Task: estimate the rev-vdW-DF2 result for SiH2F2 on Co/Si-terminated CoSi(100) (remark: some starts fell apart, so it may be short-lived).
Answer: closest Si(ads)–Co(surf) contact 2.27 Å, closest H(ads)–Co(surf) contact 1.51 Å, d_max(F-Si) within the adsorbate 1.62 Å and d_max(Si-H) within the adsorbate 1.83 Å